crystal  system  method  remark  net spin on the atom (in its Voronoi cell) [electrons]  net s spin on the atom (in its PAW sphere) [electrons]  net p spin on the atom (in its PAW sphere) [electrons]  net d spin on the atom (in its PAW sphere) [electrons]
corundum (aluminium oxide)  Ir-on-Al substitution, charge -3, spin 1/2, about C1 symmetry, nucleus: Al with 3 O at 1.79 to 1.81 Å, 2.34 Å from the atom with the most spin  HSE  this charge is never the stable one  -0.006  -0.001  -0.002  -0.001